diamond cubic elemental silicon, platinum substitutional neighboring a gallium substitutional, in its lowest form at each charge | HSE (remark: the spin is unsure) | relaxation volume (charge -1, Fermi level at the valence band top) 1.4 Å³ | relaxation volume (charge -1, Fermi level at the conduction band bottom) 4.3 Å³ | slope of the formation energy with tensile biaxial strain in the (001) plane (charge -1, Fermi level at the valence band top, minimum over orientations) -91 meV/% | slope of the formation energy with tensile biaxial strain in the (001) plane (charge -1, Fermi level at the valence band top, maximum over orientations) 29 meV/% | slope of the formation energy with tensile strain under uniaxial stress along [110] (charge -1, Fermi level at the valence band top, minimum over orientations) -139 meV/% | slope of the formation energy with tensile strain under uniaxial stress along [110] (charge -1, Fermi level at the valence band top, maximum over orientations) 54 meV/%